DFT results

Formula  Space group  Functional  m<sub>e</sub>* [m₀]  observed
C3H10BF4N  P21/m  r2SCAN+rVV10  1.10  -
mercuric sulfide  No. 217  r2SCAN+rVV10  0.08  HgS (sphalerite, F-43m): electron mass = 0.045 m_e
ClFNa<sub>2</sub>  No. 129  r2SCAN meta-GGA  0.47  -
F<sub>12</sub>In<sub>2</sub>OZr<sub>3</sub>  No. 166  r2SCAN meta-GGA  31.00  -
CrO<sub>5</sub>Se  No. 2  r2SCAN meta-GGA  0.59  -
CrH<sub>6</sub>Na<sub>2</sub>Rb  No. 58  r2SCAN meta-GGA  0.72  -
NiO<sub>4</sub>PtZn  No. 74  r2SCAN+U  0.48  -
AsCa<sub>2</sub>OSbSr<sub>2</sub>  No. 107  r2SCAN+rVV10  0.26  -
K<sub>2</sub>LiTe<sub>2</sub>  No. 12  r2SCAN+rVV10  0.53  -
brackebuschite (HMnO<sub>9</sub>Pb<sub>2</sub>V<sub>2</sub>)  -  r2SCAN+U  4.70  -
B<sub>4</sub>BiGa<sub>3</sub>O<sub>12</sub>  No. 155  r2SCAN meta-GGA  1.20  -
Rb2Sc2PaSe6  C2/m  r2SCAN+rVV10  1.50  -